DFT-HSE06 gives orthorhombic Sc2InN3 (scandium indium nitride) in Immm a volume of 11.8 Å³ per atom.

DFT-PBEsol predicts that Be2CdHgS4 in I-4 has a calculated band gap of 1.86 eV.

PET-OMat-S+D3(BJ) (machine-learned potential) gives Sn3S2Se4 in Cm an energy of formation of -0.43 eV per atom.

WC predicts that rhombohedral Ba2LaBiO6 (barium lanthanum bismuth oxide) in R-3 (remark: doubtful) has a hole mass (harmonic mean over directions) of 4.103 m_e.

DFT-PBEsol predicts that W4C3 in Cmmm has a density of states within about 0.2 eV of the Fermi level of 0.383 states/eV per atom, a shear modulus (Hill average) of 210.3 GPa, a Young's modulus (Hill average) of 532.6 GPa, a Poisson's ratio (Hill average) of 0.266, a longitudinal speed of sound in a polycrystal of 6.321 km/s and a transverse speed of sound in a polycrystal of 3.569 km/s.

AM05 gives orthorhombic Ta3Mo5 intermetallic in Amm2 a density of states within about 0.2 eV of the Fermi level of 0.540 states/eV per atom.

DFT-PBEsol gives cubic BaSrAlNbO6 in F-43m a volume of 12.1 Å³ per atom.

DFT-PBEsol gives orthorhombic Al4NP2As in Pmm2 a lowest optical phonon at the zone centre (negative if imaginary) of 87.76 cm⁻¹.